Calculated properties

- defect chalcopyrite ZnIn2Te4, carriers: both: HSE06 with spin-orbit coupling where it matters, averaged at 300 K mean hole mass in HSE06 0.49 mₑ
- W5PtC4 (P-6m2): r2SCAN magnetic moment 0.00 μB/atom